Calculated properties

Cd3HgTe4 (Cm) was studied in Stillinger-Weber (force field), where its V/N equals 34 Å3/atom.

A lithium substitutional on copper in YCu2Er (Fm-3m, cubic) (1 out of 16) was studied in PBEsol (remark: doubtful), where its ΔE_sub equals 0.6 eV.

The (010) surface of Fe2Co (Fmmm) (9.9 Å film) was studied in EAM (force field), where its surface energy equals 1.7 J m-2.

Within PBE+D3(BJ), a 2D form of 2H-cadmium diiodide (P-3m1, trigonal) (1L) is found to have a cleaving energy of 0.2 J m-2.

Within r2SCAN, PdNiGeSi (Pmn2_1, orthorhombic) is found to have a DOS within ~0.4 eV of EF of 0.290 states/eV per atom.

Within LDA, Al3Ga5As8 (Cm, monoclinic) is found to have a ΔHf of -0.4 eV per atom.

the (010) TaVO5 surface (P2_1/m, monoclinic) (t_film = 9.3 Å) was studied in HSE06, where its electron affinity (EA) equals 4.8 eV.

Si substituting for Ga (next to 1 In and 3 Se) in InGa3Se2S2 (P3m1) (1 in 12) was studied in PBE, where its theoretical energy of the lowest unoccupied state relative to the highest occupied state equals 0.000 eV.

Within PBE, a (010)-cut slab of CoFe (~12 Å slab cut parallel to {110} of the cubic parent structure, with W occupying the outermost Fe sites) is found to have a DOS within ~0.2 eV of EF of 1.168 states/eV per atom, a spin polarisation near the Fermi level of -41.23 % and a largest local spin magnetic moment μ_spin of 2.607 Bohr magnetons.

Experimentally, NbS2 (phase not stated) has a formation enthalpy of -356 kJ/mol (298.15 K). Within rVV10, 3R-NbS2 (R3m) is found to have a ΔHf of -1.2 eV per atom.

CsRbRe2N4F4 (C2, monoclinic) was studied in PBEsol, where its density ρ equals 5.612 g/cm³, its average nearest-neighbor distance equals 2.001 angstrom, its a equals 9.082 angstrom, its cell parameter along the b axis equals 7.911 angstrom, its lattice constant c equals 6.340 angstrom and its β (conventional cell) equals 110.1 degrees.

Within PBEsol, a 2D form of aluminium nitride (AlN) is found to have an electron affinity (EA) of 2.1 eV.

Within rev-vdW-DF2, GeTiO3 (R-3, rhombohedral) is found to have a ΔHf of -2.5 eV per atom.

Experimentally, bulk SiO2 (phase not stated) has a band gap of 9.0 eV (indirect). The (001) surface of α-cristobalite SiO2 (P41212) (8.9 Å film) was studied in HSE06@PBE, where its theoretical bandgap energy equals 5.5 eV.

The (100) surface of Sc3AlN4 (I4/mmm) (6.6 Å film) was studied in PBEsol, where its IP equals 3.7 eV.

Within PBEsol, the (0001) alpha-gallium sesquioxide surface (R-3c, rhombohedral) (t_film = 6.7 Å) is found to have an IP of 7.2 eV.

the (001) C11b niobium disilicide surface (t_film = 8.2 Å) was studied in MACE-MPA-0 (machine-learned potential), where its surface energy equals 1.9 J m-2.

Within r²SCAN+SOC, Si2CGe (P3m1, trigonal) is found to have a DOS within ~0.4 eV of EF of 0.159 states/eV per atom.

CoCrSi2 (P2_1, monoclinic) was studied in PBE, where its shortest interatomic distance equals 2.273 angstrom.

Within LDA, a 2D form of WSSe (remark: doubtful) is found to have an IP of 6.0 eV.

Within r2SCAN, the (001) face of ferruccite (sodium borofluoride) (Cmcm, orthorhombic) (t_film = 13.8 Å) is found to have an average nearest-neighbor distance of 1.548 angstrom, a separation of the film's two opposite outermost atomic planes of 12.40 angstrom and a shortest interatomic distance of 1.389 angstrom.

Within SCAN, the (010) In2AlP2As surface (Cm, monoclinic) (t_film = 10.3 Å) is found to have an IP of 5.5 eV.

the (110) beta-carborundum surface (d_slab = 9.3 Å, hydrogen termination) was studied in r2SCAN (remark: doubtful: it includes the strain energy of another functional's geometry), where its surface formation energy with respect to the bulk and H2 molecules equals -0.045 J m-2.

A (110) film of RuRhAl2 (about 10 Å thick) was studied in vdW-DF-cx, where its E_vac − EF equals 4.7 eV.

In the lab, ZnSe (F-43m) shows an electron affinity of 4.09 eV (approximate value). Within r2SCAN, the (10-10) surface of 4H-ZnSe (P63mc) (6.9 Å film) is found to have an electron affinity (EA) of 3.8 eV.

the (001) KNiS2 surface (C2/c, monoclinic) (t_film = 5.1 Å) was studied in AM05, where its E_vac − EF equals 4.4 eV.

A neutral vacant selenium site in NbWS2Se2 (P-6m2, hexagonal) (24-atom cell, chemical potentials of the pure elements) was studied in r²SCAN+D3(BJ) (remark: doubtful: the cells may differ in a second way, such as a distortion that only some of them made, so their differences needn't come from the stated change), where its defect formation enthalpy ΔHf equals 3.4 eV.

Within LAK, In6AlGaAs4Sb4 (Pm, monoclinic) (remark: doubtful: it includes the strain energy of another functional's geometry) is found to have a ΔHf of -0.4 eV per atom.

Within PBE, the (110) surface of Mo6C5 (C2/m) (4.4 Å film) is found to have an E_vac − EF of 4.0 eV.

A neutral vacant tellurium site (site 5 of 6) in InSb3Te6 (Cm, monoclinic) (30 atoms/cell) was studied in r²SCAN+D3(BJ), where its mean radial displacement of the defect's first coordination shell (positive outward) equals -0.056 angstrom and its maximum host-atom displacement equals 0.360 angstrom.

Within PBEsol, Sb substituting for Sn (site 1 of 2) in Sn3GeO8 (Immm) (1 in 6) (remark: doubtful) is found to have a ΔE_sub of 1.3 eV.

Within LDA, a 2D form of carbon (C) (Fmmm, orthorhombic) (layer count 2) is found to have a cleaving energy of 0.1 J m-2.